Simulation summary

With hybrid DFT (HSE06), we obtain for Al on the Pt site (AlPt) (next to 6 Pt and 6 Rh) in monoclinic Rh5Pt7 (No. 12) (1 in 21) a ΔE_sub of -3.4 eV.
With SevenNet-l3i5 (machine-learned potential), we obtain for S substituting for O in Na2TlPO4 (I-42m) (1 in 16) a ΔE_sub of 2.6 eV.
Calculations on In substituting for Sn in La3Y2Sn3 (P63/mcm) (1 in 12) with DFT (r2SCAN) yield a ΔE_sub of 0.8 eV.
With r²SCAN+SOC, we obtain for Rb on the Ba site (RbBa) in orthorhombic BaCa2Au2 (No. 36) (1 in 6) (remark: doubtful: it includes the strain energy of another functional's geometry) a ΔE_sub of 0.9 eV.
With SCAN+rVV10, we obtain for Au on the In site (AuIn) in WZ InAs (1 in 18) (remark: doubtful: it includes the strain energy of another functional's geometry) a ΔE_sub of 1.6 eV.
Calculations on Si on the B site (SiB) (next to 4 As) in rhombohedral B4PAs2Sb (No. 160) (1 in 16) with MACE-MPA-0 (machine-learned potential) yield a ΔE_sub of 0.7 eV.
Calculations on Bi substituting for Te (next to 1 Ag and 2 In) in AgIn4AlTe8 (P-42m) (1 in 16) with r²SCAN+rVV10 (remark: doubtful: it includes the strain energy of another functional's geometry) yield a ΔE_sub of 1.2 eV.
With r²SCAN+SOC, we obtain for Pb on the Bi site (PbBi) in triclinic La6Bi2AsTe3 (No. 2) (1 in 6) (remark: doubtful: it includes the strain energy of another functional's geometry) a ΔE_sub of 0.6 eV.
With PET-OMAD-S (machine-learned potential), we obtain for P on the Se site (PSe) (site 1 of 3) in orthorhombic Cu3SbSe4 (No. 31) (1 in 16) a ΔE_sub of 0.5 eV.
With MACE-MPA-0 (machine-learned potential), we obtain for Ta on the Nb site (TaNb) in trigonal NbWMoS6 (No. 156) (1 in 4) (remark: doubtful: it includes the strain energy of another functional's geometry) a ΔE_sub of -0.2 eV.
Calculations on Al substituting for Zn (6-fold site) in ZrNiZn3 (P-1) (1 in 18) with hybrid DFT (HSE06) yield a ΔE_sub of -0.5 eV.
Calculations on Au on the Cd site (AuCd) in tetragonal CdZnSi2P4 (No. 82) (1 in 5) with GAM yield a ΔE_sub of 0.9 eV.
Calculations on Si on the Sn site (SiSn) in tetragonal Rh2In2Sn (No. 127) (1 in 6) with hybrid DFT (HSE06) yield a ΔE_sub of 0.0 eV.
Calculations on Nb on the Ti site (NbTi) (site 2 of 3) in tetragonal Ti5Cu3 (No. 123) (1 in 20) with hybrid DFT (HSE06) yield a ΔE_sub of 0.3 eV.
Calculations on Sn on the In site (SnIn) (site 5 of 6) in triclinic In6PAs2Sb3 (No. 1) (1 in 12) with hybrid DFT (HSE06) (remark: doubtful) yield a ΔE_sub of 0.8 eV.
Calculations on Re on the Si site (ReSi) in wurtz-stannite MgCu2SiSe4 (1 in 4) with MS-B86bl (remark: doubtful: it includes the strain energy of another functional's geometry) yield a ΔE_sub of 3.3 eV.
Calculations on In on the B site (InB) (site 3 of 3) in monoclinic AlB6N7 (No. 5) (1 in 24) with DFT (r2SCAN) yield a ΔE_sub of 7.2 eV.
With DFT (LDA), we obtain for P on the N site (PN) (next to 2 In, 2 Sc and 2 Y) in monoclinic YSc4In3N8 (No. 12) (1 in 16) (remark: doubtful: it includes the strain energy of another functional's geometry) a ΔE_sub of 3.3 eV.
Calculations on Se substituting for P in La4GePTe2 (P2/m) (1 in 4) with hybrid DFT (HSE06) yield a ΔE_sub of -0.8 eV.
With r²SCAN+D3(BJ), we obtain for W on the Ta site (WTa) (site 1 of 2) in 4Hc-TaSe2 (No. 186) (1 in 12) a ΔE_sub of 1.1 eV.
With DFT (LDA), we obtain for S substituting for Se (next to 2 Ca and 4 La) in CaLa3Se4 (Cmmm) (1 in 16) (remark: doubtful: it includes the strain energy of another functional's geometry) a ΔE_sub of -0.5 eV.
With DFT (r2SCAN), we obtain for Cd substituting for Pd in SrMgPdGe2 (I-4m2) (1 in 5) a ΔE_sub of 0.6 eV.
With r²SCAN+rVV10, we obtain for Cl on the Te site (ClTe) (site 2 of 4) in monoclinic Hg2ZnSTe2 (No. 8) (1 in 12) (remark: doubtful) a ΔE_sub of -0.9 eV.
Calculations on Rb on the Ba site (RbBa) in hexagonal BaPt2In (No. 194) (1 in 8) with DFT (r2SCAN) yield a ΔE_sub of 1.9 eV.